Computed values

Ti6W3Co2Ni (Cmmm) was studied in r2SCAN, where its mean distance to the closest neighbouring atom equals 2.626 Å, its cell length a equals 4.354 Å, its lattice constant b equals 13.05 Å, its lattice constant c equals 6.132 Å, its average distance from Co to its 8 nearest neighbors equals 2.624 Å and its average distance from Ni to its 8 nearest neighbors equals 2.636 Å.